According to derived from a search for surface states (r²SCAN), BeZnSi2N4 (I-4, #82) (remark: may differ on a face or cut of like energy) has a surface band gap as a percentage of the bulk gap at the semi-local level of 79 %.
At the DFT-r2SCAN level, the (331) surface of Ta2ReTc (Fm-3m) shows a γ_surf of 3.6 J m⁻².
According to r²SCAN+rVV10, PdBiS(100) (P213, #198) (remark: on (100), C next to Pd, O to S) has a CO2 dissociation barrier starting from the gas-phase molecule at the DFT level used of 2.063 eV, an activation energy for CO2* dissociation (this run's DFT functional) of 2.35 eV, a saddle-point energy for dissociating CO2 with the trial's exchange-correlation functional of 2.04 eV and a final-state energy EFS for CO2 dissociation onto adjacent sites, with this calculation's XC functional of 1.84 eV.
At the DFT-HSE06 level, AlLaSrO4 (I4mm, #107) shows a calculated electronic band gap of 4.6 eV.